Within HSE06, a neutral Hf-site vacancy (next to 2 C and 4 N) in tetragonal Hf2Nb2CN3 in P4/mmm, No. 123 (32-atom cell, chemical potentials of the pure elements) (remark: doubtful: it includes the strain energy of another functional's geometry) is found to have a defect formation energy of 3.15 eV.
A (010) surface slab of Li2PbO3 (about 14 Å thick, with tin in place of the outermost lead) was studied in HISS+SOC, where its computed minimum direct energy gap equals 3.156 eV.
Within MACE-MPA-0 (machine-learned potential), orthorhombic Sc2TaNbO8 in Immm, No. 71 is found to have a polycrystalline shear modulus in the Voigt-Reuss-Hill approximation of 86.30 GPa, a VRH Young's modulus of 223.2 GPa, a highest Γ-point phonon frequency of the simulation cell of 762.6 cm-1, a νH of 0.293, an isotropic aggregate VP of 7.282 km s⁻¹ and a polycrystalline transverse sound velocity of 3.939 km s⁻¹.
Within r2SCAN, a 2D sheet of ZrSe2Cl2 is found to have a valence band maximum below the vacuum level of 6.17 eV.
An As atom occupying a Sn lattice site in tetragonal K2TiSnO6 in P4mm, No. 99 (site fraction 1/4) was studied in HSE06 (remark: doubtful: the cell isn't fully relaxed), where its substitution energy equals -1.72 eV.
monoclinic Y5ScPt6 in C2/m, No. 12 was studied in r2SCAN+SOC, where its density of states N(E) averaged over approximately EF ± 0.4 eV equals 0.540 states/eV per atom.
A Se atom occupying a Bi lattice site (site 2 of 2) in triclinic BaBiO3 in P-1, No. 2 (site fraction 1/6) was studied in LDA, where its density of states N(E) averaged over approximately EF ± 0.4 eV equals 0.107 states/eV per atom.
The (010) face of TiSi2-type TiGe2 (8.5 Å thick) was studied in SevenNet-0 (machine-learned potential), where its surface energy σ equals 0.78 J/m2.
Within HSE06, a Zn atom occupying an In lattice site in tetragonal InAsS4 in I-4, No. 82 (site fraction 1/5) (remark: doubtful: it includes the strain energy of another functional's geometry) is found to have a substitution energy of 1.75 eV.
monoclinic MgNiSi3 in C2/m, No. 12 was studied in mBEEF, where its density of states N(E) averaged over approximately EF ± 0.4 eV equals 0.232 states/eV per atom.
Within PBEsol, Ni8In in I4/mmm is found to have a net magnetization of 0.35 μB per atom.
Within AM05, the (10-10) face of hexagonal Sr2Ag3In6 in P-62m, No. 189 (7.3 Å thick) (remark: doubtful: it includes the strain energy of another functional's geometry) is found to have a surface energy σ of 0.78 J/m2.